α-aluminum oxide, Bi dopant on an Al site, lowest-energy structure taken separately for each charge / DD-r2SCAN (remark: not checked against measurements) / relaxation volume (charge 0) 16.4 Å³ / slope of the formation energy with tensile biaxial strain in the (001) plane (charge 0) -585 meV/% / slope of the formation energy with tensile strain under uniaxial stress along [100] (charge 0) -206 meV/%
monoclinic hafnia, P dopant on an O site, lowest-energy structure taken separately for each charge / r²SCAN (remark: not checked against measurements) / relaxation volume (charge -1, Fermi level at the valence band top) 5.0 Å³ / relaxation volume (charge -1, Fermi level at the conduction band bottom) 4.1 Å³ / slope of the formation energy with tensile biaxial strain in the (001) plane (charge -1, Fermi level at the valence band top) -356 meV/% / slope of the formation energy with tensile strain under uniaxial stress along [100] (charge -1, Fermi level at the valence band top) -47 meV/%
copper dialuminide (CuAl2) [I4/mcm], Ru dopant on a Cu site / r²SCAN / relaxation volume (192-site supercell) 3.9 Å³ / distance from the defect atom to the nearest Cu atom 2.51 Å / Bader charge of the Ru defect atom -4.14 e
4H-silicon carbide, F–As complex (F_C–As_Si), lowest-energy structure taken separately for each charge / DD-r2SCAN (remark: not checked against measurements) / relaxation volume (charge +1, Fermi level at the valence band top) 8.8 Å³ / relaxation volume (charge +1, Fermi level at the conduction band bottom) 9.3 Å³ / slope of the formation energy with tensile biaxial strain in the (001) plane (charge +1, Fermi level at the valence band top) -292 meV/% / slope of the formation energy with tensile strain under uniaxial stress along [100] (charge +1, Fermi level at the valence band top, minimum over orientations) -140 meV/% / slope of the formation energy with tensile strain under uniaxial stress along [100] (charge +1, Fermi level at the valence band top, maximum over orientations) -97 meV/%
TiAlN2 [I41/amd], interstitial O, most stable site, O takes a site of N and pushes that atom out, O next to 2 Al and 3 Ti and 1 N, host N displaced off the lattice sites / r²SCAN (remark: rough, from a coarse k-mesh) / relaxation volume 10.4 Å³
monoclinic zirconium dioxide, N dopant on an O site, lowest-energy structure taken separately for each charge / DD-r2SCAN (remark: not checked against measurements) / relaxation volume (charge -1, Fermi level at the valence band top) 3.5 Å³ / relaxation volume (charge -1, Fermi level at the conduction band bottom) 3.2 Å³ / slope of the formation energy with tensile biaxial strain in the (001) plane (charge -1, Fermi level at the valence band top) -65 meV/% / slope of the formation energy with tensile strain under uniaxial stress along [100] (charge -1, Fermi level at the valence band top) -61 meV/%
silicon (Si), Li interstitial defect, lowest-energy structure taken separately for each charge / DD-r2SCAN / relaxation volume (charge +1, Fermi level at the valence band top) 6.3 Å³ / relaxation volume (charge +1, Fermi level at the conduction band bottom) 3.6 Å³ / slope of the formation energy with tensile biaxial strain in the (001) plane (charge +1, Fermi level at the valence band top) -49 meV/% / slope of the formation energy with tensile strain under uniaxial stress along [110] (charge +1, Fermi level at the valence band top) -23 meV/%
nickel monosilicide (NiSi) [Pnma], interstitial Ni, non-split, open-site interstitial, lowest E_f of those found / r²SCAN / relaxation volume (96-site supercell) 12.6 Å³ / Bader charge of the interstitial Ni atom -1.22 e